First-principles data

Ga₂Se₂S (#9), electron carriers by HSE06+SOC => maximum power factor divided by relaxation time at room temperature 1.9 ×10¹⁰ W/(m K² s), maximum power factor divided by relaxation time at 600 K 9.3 ×10¹⁰ W/(m K² s), maximum power factor divided by relaxation time at 900 K 26 ×10¹⁰ W/(m K² s)
aluminium selenide (Al₂Se₃) (#9) by r2SCAN meta-GGA => one-dimensional r.m.s. amplitude of vibration of aluminum atoms at 0 K 0.053 angstrom, one-dimensional r.m.s. amplitude of vibration of selenium atoms at 0 K 0.045 angstrom
Al2CS (P-4m2), at 300 K by r2SCAN meta-GGA => κ_lat (a axis) 110 W/mK, LTC along the b-axis 110 W/mK, phonon thermal conductivity parallel to c 67 W/mK
W₂Se₃S (#187) by r2SCAN meta-GGA (remark: signs depend on the cell's orientation) => second-harmonic generation coefficient d22 -8.41 pm/V
AgInSnSe₄ (#82) by r²SCAN+rVV10 => rms displacement of Ag along c at 298 K 0.167 angstrom, rms thermal displacement of Ag atoms normal to the c axis at 298 K 0.167 angstrom, rms displacement of In along c at 298 K 0.120 angstrom, rms thermal displacement of In atoms normal to the c axis at 298 K 0.132 angstrom, rms displacement of Sn along c at 298 K 0.112 angstrom, rms thermal displacement of Sn atoms normal to the c axis at 298 K 0.115 angstrom
Ga₃AlP₄ (#215), p-type conduction by HSE06+SOC => 300 K Seebeck coefficient when doped to 1e+18 carriers per cubic centimeter 530 μV K⁻¹, 300 K Seebeck coefficient when doped to 1e+19 carriers per cubic centimeter 335 μV K⁻¹, 300 K Seebeck coefficient when doped to 1e+20 carriers per cubic centimeter 163 μV K⁻¹, 300 K Seebeck coefficient when doped to 1e+21 carriers per cubic centimeter 47 μV K⁻¹
Y₂ZrS₅ (#62), calculated at 300 K by r2SCAN meta-GGA => median MFP of heat-carrying phonons 32 nm, median group velocity of heat-carrying phonons 3.1 km s⁻¹, thermal-conductivity-weighted median phonon lifetime 10 ps
Ba2AgAlS4 (P21/c) by r²SCAN+rVV10 => rms displacement u_rms of Ag along [100] at T = 298 K 0.123 angstrom, √⟨u_b²⟩ of Ag at 298 K 0.169 angstrom, rms displacement of Ag along c at 298 K 0.124 angstrom, rms displacement u_rms of Ba along [100] at T = 298 K 0.092 angstrom, √⟨u_b²⟩ of Ba at 298 K 0.138 angstrom, rms displacement of Ba along c at 298 K 0.104 angstrom
Ba₂SiSe₄ (#11), calculated at 600 K by r²SCAN+rVV10 => third-order force as a percentage of the second-order force for classical thermal displacements 27, percentage contribution of four-phonon processes to the scattering of heat-carrying phonons 22, percent of lattice heat conduction due to interband phonon tunneling 31
STGS (Sr₃Ga₃TaSi₂O₁₄) (#150), calculated at 600 K by r2SCAN meta-GGA => frequency ω at which the normalized cumulative κ_L reaches 50% 53 cm⁻¹, frequency ω at which the normalized cumulative κ_L reaches 90% 294 cm⁻¹
Ti₁₁Se₄ (#12) by r2SCAN meta-GGA => one-dimensional r.m.s. amplitude of vibration of titanium atoms at 298 K 0.073 angstrom, one-dimensional r.m.s. amplitude of vibration of selenium atoms at 298 K 0.066 angstrom
SrInTaO₅ (#15) by r2SCAN meta-GGA => frequency of the highest polar LO mode 774 cm⁻¹
Al2SbAs (I-42d) by HSE06+SOC => S (undoped, τ ∝ 1/DOS, 900 K) -245 μV K⁻¹
Ca4CuP3 (P63/mmc) by r2SCAN meta-GGA => static relative permittivity 16.5
Ca₂ZnBi₂ (#36), electron carriers by r²SCAN+SOC (remark: The undoped crystal's own electrons and holes change the coefficient by 10 μV/K or more up to 10²⁰ per cm³ at 300 K, up to 10²⁰ at 600 K and up to 10²⁰ at 900 K, and the second set's often at heavier doping and lower temperature too. Those values hang on the overlap, and on giving electrons and holes the same relaxation time. r2SCAN can close a real gap. HSE06 gives these bands no gap) => 600 K Seebeck coefficient when doped to 1e+18 carriers per cubic centimeter -21 μV K⁻¹, 600 K Seebeck coefficient when doped to 1e+19 carriers per cubic centimeter -28 μV K⁻¹, 600 K Seebeck coefficient when doped to 1e+20 carriers per cubic centimeter -73 μV K⁻¹, 600 K Seebeck coefficient when doped to 1e+21 carriers per cubic centimeter -45 μV K⁻¹
Sr2BN2I (P21/m) by HSE06 hybrid DFT => ion-clamped dielectric constant 3.46, refractive index 1.86, optical anisotropy Δn 0.054, sub-gap reflectivity R 0.091, electronic polarisability 15.6 Å³ per formula unit